L12 TaIr3 in Pm-3m (at 4 GPa) was studied in PET-MAD-S 1.6 (machine-learned potential), where its lowest optical phonon at the zone centre (negative if imaginary) equals 139.9 cm⁻¹.

Within HSE06 hybrid DFT, tetragonal Co2 Cu2 Ni1 Pt1 in P4/mmm, #123 (+1% biaxial strain parallel to (001)) is found to have a net magnetic moment of 0.95 μB per atom.